Computed values

CaB2C2 (space group I4/mcm), temperature: 300, grain: 50 by Boltzmann equation in PET-MAD, on a structure that the potential relaxed and DFT didn't → coherence (tunnelling) conductivity normalised to total κL at room temperature (BTE, MLIP force constants) 1.40 %, MLIP-BTE ratio of four-phonon to total scattering for heat-conducting modes at room temperature 8.1 %, MFP below which phonons contribute 50% of κ_lat at room temperature (ML potential, BTE) 22.1 nm, a-axis lattice thermal conductivity at room temperature (BTE, machine-learned potential) 37.57 W/(m·K), MLIP-based phonon thermal conductivity in the b direction at room temperature from Boltzmann transport theory 37.57 W/(m·K), lattice thermal conductivity along the c axis at room temperature (BTE, MLIP) 15.45 W/(m·K)
Na3MgHgSbO6 (space group C2), temperature: 300 by Boltzmann equation in PET-MAD, on a structure that the potential relaxed and DFT didn't → coherence (tunnelling) conductivity normalised to total κL at room temperature (BTE, MLIP force constants) 20.67 %, MLIP-BTE ratio of four-phonon to total scattering for heat-conducting modes at room temperature 8.6 %, MFP below which phonons contribute 50% of κ_lat at room temperature (ML potential, BTE) 10.3 nm, a-axis lattice thermal conductivity at room temperature (BTE, machine-learned potential) 2.35 W/(m·K), MLIP-based phonon thermal conductivity in the b direction at room temperature from Boltzmann transport theory 1.98 W/(m·K), lattice thermal conductivity along the c axis at room temperature (BTE, MLIP) 1.63 W/(m·K)
ordered Hg0.5Zn0.5Te (space group I-42d), temperature: 300 by Boltzmann equation in PET-MAD, on a structure that the potential relaxed and DFT didn't → coherence (tunnelling) conductivity normalised to total κL at room temperature (BTE, MLIP force constants) 4.47 %, MLIP-BTE ratio of four-phonon to total scattering for heat-conducting modes at room temperature 26.5 %, MFP below which phonons contribute 50% of κ_lat at room temperature (ML potential, BTE) 97.0 nm, a-axis lattice thermal conductivity at room temperature (BTE, machine-learned potential) 1.62 W/(m·K), MLIP-based phonon thermal conductivity in the b direction at room temperature from Boltzmann transport theory 1.62 W/(m·K), lattice thermal conductivity along the c axis at room temperature (BTE, MLIP) 1.61 W/(m·K)
In6As4S3 (space group R3), temperature: 300, grain: 50 by Boltzmann equation in PET-MAD, on a structure that the potential relaxed and DFT didn't → coherence (tunnelling) conductivity normalised to total κL at room temperature (BTE, MLIP force constants) 1.15 %, MLIP-BTE ratio of four-phonon to total scattering for heat-conducting modes at room temperature 11.6 %, MFP below which phonons contribute 50% of κ_lat at room temperature (ML potential, BTE) 202.2 nm, a-axis lattice thermal conductivity at room temperature (BTE, machine-learned potential) 7.20 W/(m·K), MLIP-based phonon thermal conductivity in the b direction at room temperature from Boltzmann transport theory 7.20 W/(m·K), lattice thermal conductivity along the c axis at room temperature (BTE, MLIP) 6.10 W/(m·K)
ZnBe4S5 (space group I-4), temperature: 300 by Boltzmann equation in PET-MAD, on a structure that the potential relaxed and DFT didn't → coherence (tunnelling) conductivity normalised to total κL at room temperature (BTE, MLIP force constants) 0.61 %, MLIP-BTE ratio of four-phonon to total scattering for heat-conducting modes at room temperature 4.1 %, MFP below which phonons contribute 50% of κ_lat at room temperature (ML potential, BTE) 248.2 nm, a-axis lattice thermal conductivity at room temperature (BTE, machine-learned potential) 30.72 W/(m·K), MLIP-based phonon thermal conductivity in the b direction at room temperature from Boltzmann transport theory 30.72 W/(m·K), lattice thermal conductivity along the c axis at room temperature (BTE, MLIP) 28.29 W/(m·K)
Bi2Si2O7 (space group P21/c), temperature: 300 by Boltzmann equation in PET-MAD, on a structure that the potential relaxed and DFT didn't → coherence (tunnelling) conductivity normalised to total κL at room temperature (BTE, MLIP force constants) 54.25 %, MLIP-BTE ratio of four-phonon to total scattering for heat-conducting modes at room temperature 14.1 %, MFP below which phonons contribute 50% of κ_lat at room temperature (ML potential, BTE) 1.6 nm, a-axis lattice thermal conductivity at room temperature (BTE, machine-learned potential) 0.86 W/(m·K), MLIP-based phonon thermal conductivity in the b direction at room temperature from Boltzmann transport theory 0.87 W/(m·K), lattice thermal conductivity along the c axis at room temperature (BTE, MLIP) 0.94 W/(m·K)
CuScSe2 (space group R3m), temperature: 300 by Boltzmann equation in PET-MAD, on a structure that the potential relaxed and DFT didn't → coherence (tunnelling) conductivity normalised to total κL at room temperature (BTE, MLIP force constants) 4.00 %, MLIP-BTE ratio of four-phonon to total scattering for heat-conducting modes at room temperature 10.0 %, MFP below which phonons contribute 50% of κ_lat at room temperature (ML potential, BTE) 46.7 nm, a-axis lattice thermal conductivity at room temperature (BTE, machine-learned potential) 3.45 W/(m·K), MLIP-based phonon thermal conductivity in the b direction at room temperature from Boltzmann transport theory 3.45 W/(m·K), lattice thermal conductivity along the c axis at room temperature (BTE, MLIP) 2.90 W/(m·K)
AgGaTe2 (silver gallium ditelluride) (space group I-42d), temperature: 300 by Boltzmann equation in PET-MAD, on a structure that the potential relaxed and DFT didn't → coherence (tunnelling) conductivity normalised to total κL at room temperature (BTE, MLIP force constants) 3.38 %, MLIP-BTE ratio of four-phonon to total scattering for heat-conducting modes at room temperature 20.3 %, MFP below which phonons contribute 50% of κ_lat at room temperature (ML potential, BTE) 99.7 nm, a-axis lattice thermal conductivity at room temperature (BTE, machine-learned potential) 2.45 W/(m·K), MLIP-based phonon thermal conductivity in the b direction at room temperature from Boltzmann transport theory 2.45 W/(m·K), lattice thermal conductivity along the c axis at room temperature (BTE, MLIP) 2.34 W/(m·K) [experiment: thermal conductivity = 1 W/(m K) (chalcopyrite, 300 K)]
CuPd4O5 (space group Ama2), temperature: 300 by Boltzmann equation in PET-MAD, on a structure that the potential relaxed and DFT didn't → coherence (tunnelling) conductivity normalised to total κL at room temperature (BTE, MLIP force constants) 2.00 %, MLIP-BTE ratio of four-phonon to total scattering for heat-conducting modes at room temperature 8.0 %, MFP below which phonons contribute 50% of κ_lat at room temperature (ML potential, BTE) 91.0 nm, a-axis lattice thermal conductivity at room temperature (BTE, machine-learned potential) 35.78 W/(m·K), MLIP-based phonon thermal conductivity in the b direction at room temperature from Boltzmann transport theory 29.00 W/(m·K), lattice thermal conductivity along the c axis at room temperature (BTE, MLIP) 34.94 W/(m·K)
Ba2PbSi3O9 (space group P-1), temperature: 300 by Boltzmann equation in PET-MAD, on a structure that the potential relaxed and DFT didn't → coherence (tunnelling) conductivity normalised to total κL at room temperature (BTE, MLIP force constants) 21.68 %, MLIP-BTE ratio of four-phonon to total scattering for heat-conducting modes at room temperature 9.0 %, MFP below which phonons contribute 50% of κ_lat at room temperature (ML potential, BTE) 11.2 nm, a-axis lattice thermal conductivity at room temperature (BTE, machine-learned potential) 1.32 W/(m·K), MLIP-based phonon thermal conductivity in the b direction at room temperature from Boltzmann transport theory 0.99 W/(m·K), lattice thermal conductivity along the c axis at room temperature (BTE, MLIP) 1.14 W/(m·K)
LaCuO2 (space group R-3m), temperature: 300, grain: 50 by Boltzmann equation in PET-MAD, on a structure that the potential relaxed and DFT didn't → coherence (tunnelling) conductivity normalised to total κL at room temperature (BTE, MLIP force constants) 0.85 %, MLIP-BTE ratio of four-phonon to total scattering for heat-conducting modes at room temperature 19.6 %, MFP below which phonons contribute 50% of κ_lat at room temperature (ML potential, BTE) 157.0 nm, a-axis lattice thermal conductivity at room temperature (BTE, machine-learned potential) 14.20 W/(m·K), MLIP-based phonon thermal conductivity in the b direction at room temperature from Boltzmann transport theory 14.20 W/(m·K), lattice thermal conductivity along the c axis at room temperature (BTE, MLIP) 15.14 W/(m·K)
alpha-trizinc diphosphide (space group P42/nmc), temperature: 300 by Boltzmann equation in PET-MAD, on a structure that the potential relaxed and DFT didn't → coherence (tunnelling) conductivity normalised to total κL at room temperature (BTE, MLIP force constants) 56.00 %, MLIP-BTE ratio of four-phonon to total scattering for heat-conducting modes at room temperature 21.0 %, MFP below which phonons contribute 50% of κ_lat at room temperature (ML potential, BTE) 1.2 nm, a-axis lattice thermal conductivity at room temperature (BTE, machine-learned potential) 0.84 W/(m·K), MLIP-based phonon thermal conductivity in the b direction at room temperature from Boltzmann transport theory 0.84 W/(m·K), lattice thermal conductivity along the c axis at room temperature (BTE, MLIP) 0.57 W/(m·K)
Mg3N2 (trimagnesium dinitride) (space group Ia-3), temperature: 300 by Boltzmann equation in PET-MAD, on a structure that the potential relaxed and DFT didn't → coherence (tunnelling) conductivity normalised to total κL at room temperature (BTE, MLIP force constants) 7.94 %, MLIP-BTE ratio of four-phonon to total scattering for heat-conducting modes at room temperature 2.0 %, MFP below which phonons contribute 50% of κ_lat at room temperature (ML potential, BTE) 61.1 nm, a-axis lattice thermal conductivity at room temperature (BTE, machine-learned potential) 14.12 W/(m·K), MLIP-based phonon thermal conductivity in the b direction at room temperature from Boltzmann transport theory 14.12 W/(m·K), lattice thermal conductivity along the c axis at room temperature (BTE, MLIP) 14.12 W/(m·K)
CuTa2O6 (copper(II) tantalate) (space group Pmmm), temperature: 300 by Boltzmann equation in PET-MAD, on a structure that the potential relaxed and DFT didn't → coherence (tunnelling) conductivity normalised to total κL at room temperature (BTE, MLIP force constants) 7.01 %, MLIP-BTE ratio of four-phonon to total scattering for heat-conducting modes at room temperature 6.8 %, MFP below which phonons contribute 50% of κ_lat at room temperature (ML potential, BTE) 26.4 nm, a-axis lattice thermal conductivity at room temperature (BTE, machine-learned potential) 10.56 W/(m·K), MLIP-based phonon thermal conductivity in the b direction at room temperature from Boltzmann transport theory 9.37 W/(m·K), lattice thermal conductivity along the c axis at room temperature (BTE, MLIP) 9.04 W/(m·K)
MgNiGe2O6 (space group R3), temperature: 300 by Boltzmann equation in PET-OMat, on a structure that the potential relaxed and DFT didn't → coherence (tunnelling) conductivity normalised to total κL at room temperature (BTE, MLIP force constants) 2.85 %, MLIP-BTE ratio of four-phonon to total scattering for heat-conducting modes at room temperature 3.2 %, MFP below which phonons contribute 50% of κ_lat at room temperature (ML potential, BTE) 57.1 nm, a-axis lattice thermal conductivity at room temperature (BTE, machine-learned potential) 12.21 W/(m·K), MLIP-based phonon thermal conductivity in the b direction at room temperature from Boltzmann transport theory 12.21 W/(m·K), lattice thermal conductivity along the c axis at room temperature (BTE, MLIP) 10.41 W/(m·K)
Li2BeSiS4 (space group Pc), temperature: 300 by Boltzmann equation in PET-MAD, on a structure that the potential relaxed and DFT didn't → coherence (tunnelling) conductivity normalised to total κL at room temperature (BTE, MLIP force constants) 1.36 %, MLIP-BTE ratio of four-phonon to total scattering for heat-conducting modes at room temperature 8.9 %, MFP below which phonons contribute 50% of κ_lat at room temperature (ML potential, BTE) 112.8 nm, a-axis lattice thermal conductivity at room temperature (BTE, machine-learned potential) 12.37 W/(m·K), MLIP-based phonon thermal conductivity in the b direction at room temperature from Boltzmann transport theory 11.51 W/(m·K), lattice thermal conductivity along the c axis at room temperature (BTE, MLIP) 11.63 W/(m·K)